Computed values

## MnNaKO2 (space group Cccm, #66)
r2SCAN+U results
K-projected mean phonon frequency: 118 cm⁻¹
Na-projected mean phonon frequency: 225 cm⁻¹
Mn-projected mean phonon frequency: 205 cm⁻¹
O-projected mean phonon frequency: 333 cm⁻¹

## Zn4TeSe2S (space group I-42m)
DFT (r2SCAN) results
Zn-projected mean phonon frequency: 144 cm⁻¹
Te-projected mean phonon frequency: 123 cm⁻¹
Se-projected mean phonon frequency: 159 cm⁻¹
S-projected mean phonon frequency: 264 cm⁻¹

## MgRu2O8 (space group P1)
r2SCAN+rVV10 results
Mg-projected mean phonon frequency: 300 cm⁻¹
Ru-projected mean phonon frequency: 258 cm⁻¹
O-projected mean phonon frequency: 415 cm⁻¹

## SrRh2Se4O12 (space group P2/m, #10)
DFT (r2SCAN) results
Sr-projected mean phonon frequency: 125 cm⁻¹
Rh-projected mean phonon frequency: 249 cm⁻¹
Se-projected mean phonon frequency: 257 cm⁻¹
O-projected mean phonon frequency: 447 cm⁻¹

## Co6SrO11 (space group P6_3/mmc, #194)
r2SCAN+U results
Sr-projected mean phonon frequency: 129 cm⁻¹
Co-projected mean phonon frequency: 327 cm⁻¹
O-projected mean phonon frequency: 507 cm⁻¹

## Na2Cr2TiS6 (space group C2/m)
DFT (r2SCAN) results
Na-projected mean phonon frequency: 157 cm⁻¹
Cr-projected mean phonon frequency: 221 cm⁻¹
Ti-projected mean phonon frequency: 181 cm⁻¹
S-projected mean phonon frequency: 253 cm⁻¹

## HgSrO2 (space group R-3m, #166)
DFT (r2SCAN) results
Sr-projected mean phonon frequency: 140 cm⁻¹
Hg-projected mean phonon frequency: 90 cm⁻¹
O-projected mean phonon frequency: 380 cm⁻¹

## Cu5LaBa2S6 (space group C2/m, #12)
DFT (r2SCAN) results
Ba-projected mean phonon frequency: 84 cm⁻¹
La-projected mean phonon frequency: 120 cm⁻¹
Cu-projected mean phonon frequency: 116 cm⁻¹
S-projected mean phonon frequency: 226 cm⁻¹

## Ag2CaP4O12 (space group P4/nbm, #125)
DFT (r2SCAN) results
Ag-projected mean phonon frequency: 84 cm⁻¹
Ca-projected mean phonon frequency: 183 cm⁻¹
P-projected mean phonon frequency: 627 cm⁻¹
O-projected mean phonon frequency: 518 cm⁻¹

## ordered Bi2Se1.5S1.5 (space group Pmc2_1, #26)
r2SCAN+rVV10 results
Bi-projected mean phonon frequency: 73 cm⁻¹
Se-projected mean phonon frequency: 130 cm⁻¹
S-projected mean phonon frequency: 203 cm⁻¹

## Ru2ZnO6 (space group P321, #150)
DFT (r2SCAN) results
Zn-projected mean phonon frequency: 192 cm⁻¹
Ru-projected mean phonon frequency: 249 cm⁻¹
O-projected mean phonon frequency: 450 cm⁻¹

## Ta2Ag2BaO7 (space group I4/mmm, #139)
DFT (r2SCAN) results
Ag-projected mean phonon frequency: 78 cm⁻¹
Ba-projected mean phonon frequency: 130 cm⁻¹
Ta-projected mean phonon frequency: 169 cm⁻¹
O-projected mean phonon frequency: 400 cm⁻¹

## AuYTe2 (space group R3m, #160)
r2SCAN+rVV10 results
Y-projected mean phonon frequency: 136 cm⁻¹
Au-projected mean phonon frequency: 68 cm⁻¹
Te-projected mean phonon frequency: 101 cm⁻¹

## Zr2TaC2 (space group C2/c)
DFT (r2SCAN) results
Zr-projected mean phonon frequency: 196 cm⁻¹
Ta-projected mean phonon frequency: 156 cm⁻¹
C-projected mean phonon frequency: 564 cm⁻¹

## zinc fluosilicate (space group R-3, #148)
DFT (r2SCAN) results
Zn-projected mean phonon frequency: 186 cm⁻¹
Si-projected mean phonon frequency: 565 cm⁻¹
F-projected mean phonon frequency: 364 cm⁻¹

## Zn2Sr2O2SeS (space group P3m1, #156)
DFT (r2SCAN) results
Sr-projected mean phonon frequency: 134 cm⁻¹
Zn-projected mean phonon frequency: 153 cm⁻¹
O-projected mean phonon frequency: 390 cm⁻¹
Se-projected mean phonon frequency: 143 cm⁻¹
S-projected mean phonon frequency: 220 cm⁻¹

## Ba(OH)I (space group Pnma)
r2SCAN+rVV10 results
Ba-projected mean phonon frequency: 89 cm⁻¹
O-projected mean phonon frequency: 326 cm⁻¹
H-projected mean phonon frequency: 1514 cm⁻¹
I-projected mean phonon frequency: 64 cm⁻¹

## CdCu2SiTe2S2 (space group Fmm2, #42)
DFT (r2SCAN) results
Cu-projected mean phonon frequency: 111 cm⁻¹
Cd-projected mean phonon frequency: 90 cm⁻¹
Si-projected mean phonon frequency: 342 cm⁻¹
Te-projected mean phonon frequency: 121 cm⁻¹
S-projected mean phonon frequency: 249 cm⁻¹

## MgBiO2F (space group P4mm, #99)
r2SCAN+rVV10 results
Bi-projected mean phonon frequency: 113 cm⁻¹
Mg-projected mean phonon frequency: 365 cm⁻¹
O-projected mean phonon frequency: 436 cm⁻¹
F-projected mean phonon frequency: 223 cm⁻¹

## Sr6CaZr(BO3)6 (space group R-3)
DFT (r2SCAN) results
Sr-projected mean phonon frequency: 130 cm⁻¹
Ca-projected mean phonon frequency: 224 cm⁻¹
Zr-projected mean phonon frequency: 239 cm⁻¹
B-projected mean phonon frequency: 895 cm⁻¹
O-projected mean phonon frequency: 460 cm⁻¹

## Ba2CePtO6 (space group Fm-3m)
DFT (r2SCAN) results
Ba-projected mean phonon frequency: 92 cm⁻¹
Ce-projected mean phonon frequency: 184 cm⁻¹
Pt-projected mean phonon frequency: 199 cm⁻¹
O-projected mean phonon frequency: 379 cm⁻¹

## GaMgYS4 (space group Imma, #74)
DFT (r2SCAN) results
Y-projected mean phonon frequency: 152 cm⁻¹
Mg-projected mean phonon frequency: 212 cm⁻¹
Ga-projected mean phonon frequency: 169 cm⁻¹
S-projected mean phonon frequency: 236 cm⁻¹

## Al2SrC2 (space group P-3m1, #164)
DFT (r2SCAN) results
Sr-projected mean phonon frequency: 141 cm⁻¹
Al-projected mean phonon frequency: 363 cm⁻¹
C-projected mean phonon frequency: 516 cm⁻¹

## D03 Co3Fe
DFT (r2SCAN) results
Fe-projected mean phonon frequency: 221 cm⁻¹
Co-projected mean phonon frequency: 209 cm⁻¹

## Co2O3 (space group Pbca)
r2SCAN+U results
Co-projected mean phonon frequency: 352 cm⁻¹
O-projected mean phonon frequency: 579 cm⁻¹

## CrP2Se6 (space group R3, #146)
r2SCAN+rVV10 results
Cr-projected mean phonon frequency: 204 cm⁻¹
P-projected mean phonon frequency: 355 cm⁻¹
Se-projected mean phonon frequency: 131 cm⁻¹

## PdHgP2O7 (space group C2/c, #15)
DFT (r2SCAN) results
Hg-projected mean phonon frequency: 87 cm⁻¹
Pd-projected mean phonon frequency: 188 cm⁻¹
P-projected mean phonon frequency: 627 cm⁻¹
O-projected mean phonon frequency: 519 cm⁻¹

## Ag2BaS2 (space group P-3m1, #164)
DFT (r2SCAN) results
Ag-projected mean phonon frequency: 61 cm⁻¹
Ba-projected mean phonon frequency: 93 cm⁻¹
S-projected mean phonon frequency: 202 cm⁻¹

## BiMgBaF (space group P4/nmm, #129)
r2SCAN+rVV10 results
Ba-projected mean phonon frequency: 90 cm⁻¹
Mg-projected mean phonon frequency: 214 cm⁻¹
Bi-projected mean phonon frequency: 75 cm⁻¹
F-projected mean phonon frequency: 207 cm⁻¹

## bismuth metasilicate (space group C2/c, #15)
DFT (r2SCAN) results
Bi-projected mean phonon frequency: 100 cm⁻¹
Si-projected mean phonon frequency: 571 cm⁻¹
O-projected mean phonon frequency: 407 cm⁻¹

## ordered MgSe0.5S0.5 (space group R-3m, #166)
DFT (r2SCAN) results
Mg-projected mean phonon frequency: 212 cm⁻¹
Se-projected mean phonon frequency: 141 cm⁻¹
S-projected mean phonon frequency: 216 cm⁻¹

## BeZnSe2 (space group Pna2_1, #33)
DFT (r2SCAN) results
Zn-projected mean phonon frequency: 151 cm⁻¹
Be-projected mean phonon frequency: 458 cm⁻¹
Se-projected mean phonon frequency: 166 cm⁻¹